InSc₂AlO₆ (No. 146), +1% biaxial strain in the (0001) plane | GGA-PBEsol | volume per atom 11.2 Å3/atom